Q: What does HSE06 on r²SCAN geometries give for a Ga atom (bonded to 4 O; 3.22 Å from the defect) at an O vacancy holding one H (charge -1; as H on metal; the missing O was bonded to 1 In and 2 Ga; nearest metals Ga at 1.9 Å, Ga at 1.9 Å, Zn at 3.0 Å, Ga at 3.1 Å and Ga at 3.2 Å) in amorphous multicomponent oxide with In, Ga and Zn cations in a mole ratio of 1:2:1 (remark: such values missed their lab check; a learned potential made the glass; it may ionize in a larger cell; metals trap two of the electrons, and in HSE06 such forms are almost never as stable as charge +1; includes a lasting rearrangement of the glass)?
A: The ⁷¹Ga QCC (C_Q) is 16.7 MHz.

Task: estimate the HSE06 hybrid DFT result for a vacancy of In next to interstitial H in InGaZnO4 (P2/m) (with its cations ordered, on the In site with 6 O neighbours at a mean 2.19 Å, net spin 2 μB at charge +2 and 1 μB at charge +1) (remark: the same atoms are lower as another defect; such values missed their lab check).
Answer: Franck–Condon shift d_FC in charge state +1, from the geometry of charge state +2 2.05 eV

Task: estimate the r²SCAN ΔSCF result for a Zn atom (neighbours O at 1.88, 1.89 and 1.90 Å; nearest metal Zn at 2.74 Å; 2.22 Å from the defect) at an O vacancy (charge +2; the missing O was bonded to 1 In and 3 Zn; nearest metals Zn at 2.2 Å, Zn at 2.2 Å, In at 2.6 Å, Zn at 2.6 Å and Zn at 3.5 Å) in a-In-Zn-O (cation ratio In:Zn = 1:3) (remark: not checked against measurements; a learned potential made the glass; without the cell's charged background, about 0.2 eV higher per unit of positive charge).
Answer: Zn 2p XPS binding energy shift vs. the mean over Zn atoms in the defect-free film 0.76 eV

Task: estimate the GGA-PBEsol result for the band of the O-H stretch of hydrogen-bonded OH bonded to two Hf (the highest in wavenumber of 3 such; one mode per cell) at the reacting site after the step O-H* + TiCl4 → O-TiCl3* + HCl on hydroxyl-terminated monoclinic HfO2(-111) with 2.3 terminal and 2.3 bridged OH per nm² (1.3 nm² surface cell) (remark: such values missed their lab check in r2SCAN+rVV10; the product may have lower forms).
Answer: harmonic frequency 3346 cm^-1

Q: What does r²SCAN-D4//ωB97X-D3(BJ) give for the product complex of the gas-phase ligand exchange PtH2(MeCp)(CH3) + AlH3 → PtH3(MeCp) + AlH2(CH3) (singlet) (remark: not checked against measurements)?
A: The relative enthalpy at 298 K (vs. separated reactants) is -128.3 kJ/mol.

Q: What does DD-PBE0 on HSE06 geometries give for Li on Ga's site next to interstitial Be in wurtzite GaN (P63mc) (charge +1, spin 1/2, about Cs symmetry, nucleus: Ga with 4 N at 1.89 to 2.03 Å and 1 Li at 2.28 Å, 2.03 Å from the atom with the most spin)?
A: The e²qQ/h for ⁶⁹Ga is 35.5 MHz and the site spin magnetisation (Voronoi-cell integration) is 0.000 electrons.

Q: What does RPBE//rev-vdW-DF2 give for the reaction ZrF2(a) + H(a) → ZrF(a) + HF(a) on Al-terminated (110) D0₂₃-ZrAl3 (remark: this method puts whole depositions too far uphill)?
A: The reaction energy relative to isolated adsorbed species, without coadsorbate interactions is 1.84 eV.

Task: estimate the r²SCAN on r²SCAN+rVV10 geometries result for the reaction Na-O + H2 → Na-H + H-O of one molecule with one Na-O bond in a-Na2Si2O5 (at one 2.34 Å bond picked for a low transition state and for a low product, with the attacked Na bonded to 4 O, and the leaving O to 1 Si and 3 Na at angles of 101°, 104° and 135° to the bond) (remark: barely checked against measurements; a learned potential made the glass; other bonds change too; probably about 0.2 eV too low, to judge by coupled cluster on molecules; the search is unsure in glasses with a metal; the attacked bond doesn't fully break).
Answer: TS energy (relative to the isolated molecule and bare glass) 1.02 eV and activation barrier ΔE‡ referenced to the molecule's most stable precursor state at the bond 1.07 eV

Q: What does RPBE on r²SCAN geometries give for iridium diffusion by exchange with a vacancy in CoSi2 (Fm-3m, no. 225) (Co-site species + V_Co pair, chemical-potential range cut off by elemental precipitation or spontaneous vacancies, stability against other compounds not imposed) (remark: the same calculation in r2SCAN missed its lab check; an upper bound; diffusion in real samples may be far faster)?
A: The activation energy of diffusion with equilibrium vacancies, Co-rich is 4.24 eV and the activation energy of diffusion with equilibrium vacancies, Si-rich is 3.00 eV.

Q: What does ωB97X-D3(BJ) give for the reactant complex (RC) of the protolysis W(OH)Cl5(g) + H2O(g) → W(OH)2Cl4(g) + HCl(g) (S = 0)?
A: The ΔS(298 K, 1 bar) relative to separated reactants is -130.8 J/(mol K), the H–O distance for the extra bond between the two reactants is 1.50 Å, the bond order (Mayer) of the additional H···O bonding interaction between the reactants is 0.23 and the Hirshfeld partial charge summed over the first reactant's atoms is -0.16 e.

Task: estimate the GGA-PBEsol result for substitutional Al on the Si site at the Si-terminated CoSi2(111)/N-terminated WC-type TaN(0001) coincidence interface (solute coverage 1 atom per 0.86 nm², 7:12 coincidence cell, 10.9° rotation, TaN strained -2.2% and -2.2%) (remark: the same calculation in r2SCAN missed its lab check; an idealized interface, with no sites tried inside the TaN; a lower structure may exist; the clean interface may be only metastable; the conductor would break within itself first; the fracture surfaces are metastable).
Answer: Rice-Wang change in work of separation per solute atom, solute on the TaN fracture surface (negative if embrittling) -0.12 eV

Q: What does LAK with a full core hole on r²SCAN geometries give for an O atom (of a hydroxyl; neighbours Zn at 2.05 Å (which has 5 O), In at 2.26 Å (6 O), In at 2.27 Å (6 O); H at 0.968 Å; 0.97 Å from the defect) at interstitial H (charge +1; as a hydroxyl; nearest metals Zn at 2.5 Å, In at 2.7 Å, In at 2.8 Å, In at 2.8 Å and In at 3.4 Å) in amorphous multicomponent oxide with In, Ga and Zn cations in a mole ratio of 10:1:1 (broadening = 1 eV, energy calibrated to expt. ZnO peak) (remark: not checked against measurements; a learned potential made the glass)?
A: The X-ray absorption cross-section σ at O K-edge peak 1 of 2 is 1.24 Mb and the absolute height of the 2nd of 2 peaks in the oxygen K-edge absorption spectrum is 0.76 Mb.

Task: estimate the r²SCAN+rVV10//rev-vdW-DF2 result for SiH3SiHSiH3 adsorbate on tetragonal MoSi2(112) (Si termination) precovered with (CH3)3CN at 2.4 nm⁻² (supercell area of 1.65 nm²) (remark: the same calculation in rev-vdW-DF2 missed its lab check on clean surfaces; the layer rearranges into a higher form than its reference, and a lower one may exist).
Answer: formation energy relative to SiH4(g) and H2(g) -0.58 eV

Task: estimate the r2SCAN meta-GGA result for Zn replacing Hf near the interface of an amorphous HfO2 layer on amorphous InGaZnO4 (0.5 Å from interface 2 in a-HfO2, coordinated by 8 O) (remark: one site in one model; the glass itself may hold the carrier; involves a charge at which the stack's own anions bond to each other; not converged with the cell's size; the same calculation in HSE06 missed its lab check).
Answer: 0/-2 CTL referenced to the VBM of amorphous InGaZnO4 0.90 eV

Task: estimate the HSE06 ΔSCF on r²SCAN geometries result for the (Si_{C} + Sc_{Si}) complex in 4H-SiC (4H polytype, charge +1, on the Si site with 4 C at 1.88 to 1.89 Å and the C site with 4 Si at 1.88 to 1.90 Å, atom: C with 3 Si at 1.83 to 1.84 Å and 1 Sc at 2.14 Å, 2.1 Å from the defect) (remark: such values missed their lab check).
Answer: C 1s core-level shift relative to the same site in the perfect crystal -0.56 eV and C 1s core-level binding energy shift relative to the average over C sites in the perfect crystal -0.58 eV

Task: estimate the rev-vdW-DF2 with HSE06 band edges result for a C_{Bi} center in BiSbTe3 (P2/m, no. 10) (ordered compound, μ_i set to the pure elements) (remark: an unsure finite-size correction; not checked against measurements).
Answer: energy of defect formation with the Fermi level at the gap centre 4.50 eV and energetically most favorable charge state, Fermi level halfway between VBM and CBM 0.00 e

Q: What does r2SCAN meta-GGA give for polar o-ZrO2 co-doped on the cation sublattice with La (12.5%) and Mo (6.25%) (stress-free, one Zr26La4Mo2O64 SQS, monodomain, 1 = long axis, 3 = polarization direction with fluorite as the nonpolar reference) (remark: not checked against measurements; uncertain, as one strain is very soft)?
A: The piezoelectric charge coefficient (d33) is -4.3 pm/V, the piezoelectric charge coefficient (d31) is -21.3 pm/V, the piezoelectric charge coefficient (d32) is -2.3 pm/V, the piezoelectric charge coefficient (d15) is -10.5 pm/V and the piezoelectric charge coefficient (d24) is 11.1 pm/V.

Q: What does r²SCAN+rVV10 give for a surface Ag atom (bonded to H and 9 Ag; level with the adsorbate-free surface's top heavy atom; one of 4 alike) beside the adsorbed product of the step H2 → H* + H* (H2 dissociates at a bond to H) on bare Ag(111) (coverage 0.87 per nm²) (remark: the product may have lower forms)?
A: The Ag-H bond distance is 1.91 Å, the smallest bonded Ag–Ag distance is 2.87 Å and the largest bonded Ag–Ag distance is 2.93 Å.

Q: What does r²SCAN ΔSCF on r²SCAN+rVV10 geometries give for a surface Ta atom (bonded to 5 N, and to N of the adsorbate; 0.3 Å below the adsorbate-free surface's top heavy atom; Ta-N 2.08 to 2.45 Å, Ta-adsorbate N 1.93 Å) beside reacted W(NtBu)2(NMe2)2 (split into C10H24N3W (on N and Ta) and C2H6N (on Ta)) on bare, distorted (100) surface of cubic TaN (adsorbate coverage of 0.65 per nm²) (remark: its lab check passed, but had no case like this; the thin slab distorts; the surface is metastable, as it has a lower form; the slab is probably too thin, so it may be 0.4 eV off; other products may be lower)?
A: The Ta 4f7/2 binding energy shift relative to the substrate peak is 0.64 eV, the Ta 4f7/2 XPS shift due to initial-state effects, measured from the substrate's own peak is 0.35 eV and the final-state (screening) contribution to the Ta 4f7/2 binding energy shift from the substrate line is 0.29 eV.

Q: What does HSE06 hybrid DFT give for an Os_{Al} center in 2H-AlN (charge +2, spin 1/2, about Cs symmetry, nucleus: Os with 4 N at 1.87 to 2.01 Å, part of the defect and with the most spin) (remark: transition-metal guests' couplings missed their lab check; the orbital term is left out, and may be large; the isotropic part lacks core polarization; in a test radical the isotropic part was over 25% off the all-electron value)?
A: The Os-189 anisotropic HFCC b (A∥ = a + 2b) is -72.0 MHz.

Q: What does HSE06 hybrid DFT give for the (V_{O} + Zr_{Y}) complex in cubic Y2O3 (Ia-3, no. 206) (charge 0, spin 1/2, on the Y site with 6 O at a mean 2.28 Å, about C1 symmetry, nucleus: O with 1 Zr at 2.14 Å and 3 Y at 2.24 to 2.30 Å, 2.14 Å from the atom with the most spin)?
A: The ¹⁷O principal hyperfine coupling constant (smallest in magnitude) is -0.03 MHz, the ¹⁷O principal hyperfine coupling constant (middle by magnitude) is -0.70 MHz, the largest-magnitude principal value of the ¹⁷O hyperfine tensor is -11.7 MHz and the core-polarisation term of the isotropic ¹⁷O HFCC is 1.99 MHz.

Q: What does r2SCAN meta-GGA give for an unsupported Ø 0.48 nm nanowire with [110] axial orientation, made of W2N (I4_1/amd, no. 141) (9-atom W6N3 repeat unit) (remark: this method missed its lab check on elements' work functions; partly reconstructed from the ideal cut; magnetic here, unlike the bulk, perhaps spuriously)?
A: The work function Φ is 3.87 eV.

Q: What does r²SCAN+rVV10 give for the reaction Si-O + HBr → Si-Br + H-O of one molecule with one Si-O bond in amorphous Si40O70 (SiOₓ, x = 1.75) (one Si–O–Si linkage of 135° picked for low TS energy, reacting bond 1.65 Å, with 3 O and 1 Si on the attacked Si and 2 Si on the leaving O) (remark: the glass is a bond-switching model)?
A: The zero-point correction ΔE_ZPE for the intact molecule adjacent to the bond before reaction (vs. isolated molecule and pristine glass) is 0.05 eV and the zero-point vibrational energy correction to the reaction energy (isolated molecule and bare glass as reactants) is 0.15 eV.

Task: estimate the HSE06 on r²SCAN geometries result for an In atom (bonded to 6 O; 3.68 Å from the defect) at an O vacancy (charge 0; the missing O was bonded to 4 In; nearest metals In at 2.0 Å, In at 2.0 Å, In at 2.5 Å, In at 2.6 Å and In at 3.3 Å) in a-In-Zn-O (cation ratio In:Zn = 2:1) (remark: such values missed their lab check, which had only other elements; a learned potential made the glass; it may ionize in a larger cell; includes a lasting rearrangement of the glass).
Answer: ¹¹⁵In NMR quadrupolar coupling parameter C_Q -203 MHz